Simulation summary

| crystal | space group | case | method | remark | result |
|---|---|---|---|---|---|
| GeSi3O8 | C2/m | -2.4% biaxial strain in the (001) plane | rigid-ion Morse (force field) | - | energy relative to the unstrained cell 19.27 meV/atom; mean in-plane stress, positive in tension -15.27 GPa |
| rock-salt ZrAs | - | (001) in-plane biaxial strain of +0.5% | PET-OMAD-S (machine-learned potential) | - | energy relative to the unstrained cell 0.954 meV/atom; mean in-plane stress, positive in tension 1.552 GPa |
| monoclinic SiSn | Cm | under uniaxial strain of +1.5% in the [010] direction | GFN1-xTB (tight binding) | - | energy relative to the unstrained cell 1.302 meV/atom; uniaxial stress, positive in tension 1.041 GPa |
| Mn2AlSb | P21 | +0.8% biaxial strain in the (100) plane | PET-OMat-S (machine-learned potential) | - | energy relative to the unstrained cell 1.212 meV/atom; mean in-plane stress, positive in tension 1.525 GPa |
| tetragonal Al2CuAg | P4mm | +3% [100] uniaxial strain, lateral dimensions fixed | DFT (PBEsol) | doubtful | energy relative to the unstrained cell 5.341 meV/atom |
| orthorhombic AlInPAs | Pmm2 | ε_biax = +1.5% in the (001) plane, all other strains zero | DFT (PBEsol) | - | energy relative to the unstrained cell 5.046 meV/atom; mean in-plane stress, positive in tension 2.201 GPa |
| tetragonal Ti2LaNaO6 | I-42m | (001) in-plane biaxial strain of +2.4% | DFT (PBEsol) | - | energy relative to the unstrained cell 12.28 meV/atom; mean in-plane stress, positive in tension 7.250 GPa |
| tetragonal TaVC2 | I41/amd | under uniaxial strain of -1% in the [100] direction | PET-OMat-S (machine-learned potential) | - | energy relative to the unstrained cell 1.774 meV/atom; uniaxial stress, positive in tension -5.648 GPa |
| rhombohedral MnSe | R-3m | ε_biax = +2% in the (0001) plane, all other strains zero | vdW-DF | doubtful: it includes the strain energy of another functional's geometry | energy relative to the unstrained cell -16.78 meV/atom |
| TaNbP2 | Cm | +0.8% biaxial strain in the (010) plane | PET-OMat-S (machine-learned potential) | - | energy relative to the unstrained cell 1.989 meV/atom; mean in-plane stress, positive in tension 2.415 GPa |
| monoclinic SnSi7 | Cm | under uniaxial strain of +4.5% in the [100] direction | r2SCAN meta-GGA | - | energy relative to the unstrained cell 19.47 meV/atom; uniaxial stress, positive in tension 6.375 GPa |
| monoclinic SnSi2 | Cm | under uniaxial strain of +3.6% in the [100] direction | PET-OMat-S (machine-learned potential) | - | energy relative to the unstrained cell 9.404 meV/atom; uniaxial stress, positive in tension 3.341 GPa |
| tetragonal Ti2NbHfO8 | P422 | (100) in-plane biaxial strain of -1.6% | SevenNet-0 (machine-learned potential) | doubtful: the cells may differ in a second way, such as a distortion that only some of them made, so their differences needn't come from the stated change | energy relative to the unstrained cell 0.727 meV/atom; mean in-plane stress, positive in tension -4.072 GPa |
| rhombohedral HgCdAsBr | R3m | under uniaxial strain of -1.2% in the [0001] direction | r2SCAN meta-GGA | - | energy relative to the unstrained cell 0.656 meV/atom; uniaxial stress, positive in tension -0.549 GPa |
| monoclinic Pb6SeS5 | C2/m | ε_biax = +1.5% in the (010) plane, all other strains zero | DFT (PBE) | - | energy relative to the unstrained cell 4.407 meV/atom; mean in-plane stress, positive in tension 1.700 GPa |
| monoclinic Al3Ga2P3As2 | Cm | (100) in-plane biaxial strain of -1.5% | SevenNet-0 (machine-learned potential) | - | energy relative to the unstrained cell 4.011 meV/atom; mean in-plane stress, positive in tension -1.967 GPa |
| Ga3AlP3Sb | P3m1 | -1.5% biaxial strain in the (10-10) plane | DFT (PBEsol) | - | energy relative to the unstrained cell 4.601 meV/atom; mean in-plane stress, positive in tension -2.302 GPa |
| monoclinic Ge2NPO | Cc | (001) in-plane biaxial strain of +2.4% | DFT (PBEsol) | - | energy relative to the unstrained cell 6.227 meV/atom; mean in-plane stress, positive in tension 2.642 GPa |
| monoclinic AlGaIn2N4 | Cm | under uniaxial strain of +2.25% in the [100] direction | GFN1-xTB (tight binding) | - | energy relative to the unstrained cell 2.167 meV/atom; uniaxial stress, positive in tension 2.218 GPa |
| tetragonal Ge9Si | I-4m2 | shear strain of +2.25% between the [100] and [001] directions | PBE+D3(BJ) | - | energy relative to the unstrained cell 2.184 meV/atom; shear stress 1.320 GPa |
| orthorhombic Ru3TiO8 | Immm | (001) in-plane biaxial strain of +1.6% | PET-OMat-S (machine-learned potential) | - | energy relative to the unstrained cell 9.216 meV/atom; mean in-plane stress, positive in tension 8.243 GPa |
| cubic MgLi6Cl8 | Fm-3m | (110) in-plane biaxial strain of -1.5% | PET-OMAD-S (machine-learned potential) | - | energy relative to the unstrained cell 1.542 meV/atom; mean in-plane stress, positive in tension -0.972 GPa |
| trigonal GdLaO3 | P3m1 | (0001) in-plane biaxial strain of -1% | MACE-MPA-0 (machine-learned potential) | - | energy relative to the unstrained cell 2.349 meV/atom; mean in-plane stress, positive in tension -2.461 GPa |
| cubic ReMgSrBaO6 | F-43m | under uniaxial strain of -1.5% in the [001] direction | PET-OMat-S (machine-learned potential) | - | energy relative to the unstrained cell 1.363 meV/atom; uniaxial stress, positive in tension -2.280 GPa |